{"formula": "Ca5Ni2B4N6", "sg": "C2", "case": "no spin", "xc": "DFT-PBE", "volumetric mass density [g/cm^3]": 3.24, "cohesive energy [eV/atom]": 5.44, "density of states at the Fermi energy [per eV per atom]": 0.05}
{"formula": "NaFe11O16", "sg": "C2", "xc": "r2SCAN+U", "largest site-resolved magnetic moment [Bohr magnetons]": 3.92, "magnetisation μ_0M [T]": 0.87}
{"formula": "Sr3Al2As3P", "sg": "C2", "xc": "r2SCAN+rVV10", "net magnetic moment μ [μB per atom]": 0.0}
{"formula": "InAlSb2", "sg": "I-42d", "xc": "HSEsol", "mean atomic volume [Å³/atom]": 31}